Formula & Symmetry & Case & Functional & Remark & Result \\
\hline
SnPBr & P3m1 & - & DFT-LDA & - & electron effective mass m* 0.39 m_0 \\
Nb$_{2}$ZrTiO$_{8}$ & P$\bar{4}$2m & - & SevenNet-l3i5+D3(BJ) (machine-learned potential) & doubtful: the cell is unstable against strain in DFT & G$_{VRH}$ 34.82 GPa; E$_{Hill}$ 98.48 GPa; elastic tensor component C$_{11}$ 315.7 GPa; elastic tensor component C$_{12}$ 192.6 GPa; elastic tensor component C$_{13}$ 132.7 GPa; elastic tensor component C$_{33}$ 225.6 GPa \\
CoPdCu & P$\bar{3}$m1 & -1.5% equibiaxial strain in (0001) & WC & - & N(E) within ~0.2 eV of E$_{F}$ 0.892 states/eV per atom; spin polarization around the Fermi energy -60.15 %; largest atomic spin magnetic moment 1.715 Bohr magnetons \\
SrSnNbTiO$_{6}$ & F$\bar{4}$3m & - & DFT (PBE) & - & calculated E$_{g}$ 0.00 eV \\